HSE06 hybrid DFT gives the Sr(Hf)–W(Hf) complex in ordered Hf0.5Zr0.5O2 [#7] (ordered phase of the alloy, minimum-energy defect configuration at each q) (remark: the supercell may bias an open shell's anisotropy; it may have changed its form; not checked against measurements) a defect level E(0/-1) − E_v, hydrostatic strain with ΔV/V₀ = +1.5% of 3.452 eV and an ε(0/-1) − E_VBM at +2% biaxial (001) strain of 3.644 eV.